{"compound": "tetragonal Cs₂ReBr₅Cl", "space_group": "#107", "method": "r²SCAN+rVV10", "absolute value of eQV_zz/h at the rhenium nucleus [MHz]": 172, "highest zero-field quadrupole resonance frequency of the Re nuclei [MHz]": 51.6, "zz component of the Cl electric-field-gradient tensor in its principal axis system [×10²¹ V/m²]": 14.7, "Cl-site field-gradient asymmetry parameter": 0.00, "absolute value of eQV_zz/h at the chlorine nucleus [MHz]": 28.9, "highest zero-field quadrupole resonance frequency of the Cl nuclei [MHz]": 14.5}
{"compound": "monoclinic intermetallic LaNi₃Cu₉", "space_group": "#12", "method": "r²SCAN", "absorption cross section per unit volume of a small sphere in water from 400 to 700 nm [μm²/μm³]": 17, "absorption cross section per unit volume of a small sphere in water from 700 to 1350 nm [μm²/μm³]": 4.7}
{"compound": "CaV2O5", "space_group": "Cmcm", "method": "HSE06", "calculated energy band gap [eV]": 3.57}
{"compound": "trigonal intermetallic Ir₂PdZn₆", "space_group": "#162", "system": "Mössbauer signal from 193Ir nuclei", "method": "r²SCAN", "isomer shift at Ir nuclei with respect to a metallic Ir absorber [mm/s]": -0.87}
{"compound": "orthorhombic intermetallic Ba₃Pd₂Zn₉", "space_group": "#71", "method": "r²SCAN", "real permittivity ε′ at 633 nm": -9.7, "imaginary permittivity ε″ at 633 nm": 15}
{"compound": "tetragonal intermetallic Ti₄FeRu₅", "space_group": "#123", "method": "r²SCAN", "average volume per atom [A^3/atom]": 14.2}
{"compound": "rhombohedral intermetallic Sc₂RuGa₃", "space_group": "#166", "system": "Mössbauer signal from 99Ru nuclei", "method": "r²SCAN", "isomer shift at Ru nuclei with respect to a metallic Ru absorber [mm/s]": -0.40, "electric quadrupole interaction parameter eQV_zz for ruthenium [mm/s]": 0.29, "zz component of the Ru electric-field-gradient tensor in its principal axis system [×10²¹ V/m²]": 3.77, "Ru-site field-gradient asymmetry parameter": 0.00}
{"compound": "tetragonal barium scandium palladium phosphide (Ba₂ScPd₇P₃)", "space_group": "#119", "method": "r²SCAN", "average volume per atom [A^3/atom]": 18.9}